Calculated properties

Al3LaSc2, (110) slab, about 12 Å thick (on the ordered crystal's own axes), with In for the outermost Al by r²SCAN -> work function 3.54 eV
Al2PdPt8(001) surface (#12), 5.9 Å film by r2SCAN+SOC -> work function 4.99 eV
Ir2Si2U(100) surface (#129), 4.1 Å film by rVV10 (remark: not the ground state) -> work function 3.73 eV
pilsenite (Bi4Te3), (11-20)-oriented surface, 11.2 Å film by r²SCAN -> work function 4.32 eV